LiMgO [P-3m1] / r2SCAN, for the best-conducting or the mean polarisation / lowest plasmon energy ħω_p (highest-conductivity or averaged polarization) 2.87 eV
cubic Cd2In3 [I-43d, cubic] / r2SCAN, for the best-conducting or the mean polarisation / lowest plasmon energy ħω_p (highest-conductivity or averaged polarization) 9.07 eV
tetragonal BaSrF [P4/nmm, tetragonal] / r2SCAN, for the best-conducting or the mean polarisation / lowest plasmon energy ħω_p (highest-conductivity or averaged polarization) 3.95 eV
trigonal Ca2Y3Te4Cl2 [P-3m1, trigonal] / r2SCAN+rVV10, for the best-conducting or the mean polarisation / lowest plasmon energy ħω_p (highest-conductivity or averaged polarization) 1.85 eV
monoclinic YTe3 (yttrium tritelluride) [P21/m, monoclinic], wavelength: 795, thickness: 10 / r2SCAN+rVV10, for the best-conducting or the mean polarisation (remark: above a zero of ε1 at 1.82 eV that is too damped to count) / lowest plasmon energy ħω_p (highest-conductivity or averaged polarization) 16.42 eV
tetragonal Li4MgZr15N20 [P4/m, tetragonal] / r2SCAN, for the best-conducting or the mean polarisation / lowest plasmon energy ħω_p (highest-conductivity or averaged polarization) 1.80 eV
Mg5RhPb [P4/mmm] / r2SCAN, for the best-conducting or the mean polarisation (remark: above a zero of ε1 at 1.34 eV that is too damped to count) / lowest plasmon energy ħω_p (highest-conductivity or averaged polarization) 11.88 eV
hexagonal Li4CuZnSi2 [P-6m2, hexagonal] / r2SCAN, for the best-conducting or the mean polarisation (remark: above a zero of ε1 at 1.88 eV that is too damped to count) / lowest plasmon energy ħω_p (highest-conductivity or averaged polarization) 13.96 eV